First-principles data

Within r2SCAN meta-GGA, Cr2CoB2 (chromium cobalt boride) in P4/mbm, tetragonal is found to have a mean spins with what they induce (Cr) of 1.47 μB and a mean spins with what they induce (Co) of 1.68 μB.
SrLa2RhO6 (strontium lanthanum rhodium oxide) in P21/c, monoclinic was studied in r2SCAN meta-GGA, where its mean spins with what they induce (Rh) equals 1 μB.
the Zr-Co-Ir-Al compound Zr3CoIr2Al3 in P-62m, hexagonal was studied in r2SCAN meta-GGA, where its mean spins with what they induce (Co) equals 0.48 μB.
BaNdFe2O5 (barium neodymium iron oxide) in P4/mmm, tetragonal was studied in r2SCAN meta-GGA, where its mean spins with what they induce (Fe) equals 4.27 μB.
Within r2SCAN meta-GGA, Bi2NiScO6 (bismuth nickel scandium oxide) in Pc, monoclinic is found to have a mean spins with what they induce (Ni) of 2 μB.
Within r²SCAN+U+rVV10, Ra2MnBr6 (radium manganese bromide) in P21/c, monoclinic is found to have a mean spins with what they induce (Mn) of 5 μB.
Y2MnAgC (yttrium manganese silver carbide) in P4/mmm, tetragonal was studied in r2SCAN meta-GGA, where its mean spins with what they induce (Mn) equals 2.48 μB.
Within r²SCAN+U, Ba4FeRe2O12 (barium iron rhenium oxide) in C2/m, monoclinic is found to have a mean spins with what they induce (Fe) of 4 μB.